Calculated properties

rearranged form of amorphous SiO2 with free OH, then modified (added HF: 0.7 per nm²), recoil ejection of SiF(OH) from the surface, kick along the outward normal to the group SiF(OH) as a whole, which has 2 Si-O bonds to the surface and whose Si lies 1.39 Å below the highest atom, 1.45 nm² cell at 0 K by r²SCAN molecular dynamics (remark: not checked against measurements; a learned potential made the glass; the threshold for a recoil of one of its atoms alone could be quite different) -> recoil ejection threshold for Si leaving as SiFO(OH) 18.1 eV